Task: estimate the PBEsol result for RbYTe2 (space group R3m).
Answer: single-crystal elastic constant C33 56.01 GPa, single-crystal elastic constant C44 17.65 GPa, isotropic Poisson ratio (VRH) 0.262, polycrystalline longitudinal elastic wave velocity v_l 3.264 km s⁻¹, polycrystalline transverse sound velocity 1.854 km s⁻¹ and θ_D from the mean sound velocity 185.8 K

Task: estimate the r²SCAN result for rhombohedral ZrSi2N4 (space group R3m).
Answer: calculated band gap E_g 2.45 eV

Q: What does ωB97X give for hexagonal MgHg2Se3 (space group P63mc)?
A: The calculated minimum vertical band gap is 4.733 eV.

Task: estimate the r²SCAN result for Al4NP3 (space group Amm2) (+1.5% biaxial strain in the (001) plane, other dimensions held).
Answer: strain energy per atom 5.505 meV atom⁻¹ and avg. in-plane stress (+ = tension) 3.273 GPa

Q: What does MS-B86bl give for cubic ScNbCr4 (space group F-43m)?
A: The atomic volume is 14.0 A^3/atom.

Task: estimate the PBEsol result for cubic Ba2SrMg (space group F-43m) (remark: doubtful).
Answer: density of electronic states g(E) within roughly 0.2 eV on either side of the Fermi level 1.149 states/eV per atom and ⟨v_F⟩ 2.445 10⁵ m/s

Task: estimate the HSEsol result for trigonal CaYZn2Ge2 (space group P-3m1) (lattice fixed to that of CaYCu2Ge2).
Answer: calculated band gap E_g 0.00 eV

Task: estimate the PET-OMAD-S (machine-learned potential) result for tetragonal ordered Mg0.5Cd0.5Se (space group P4/mmm) (remark: without LO-TO splitting).
Answer: highest Γ-point phonon frequency 182 cm^-1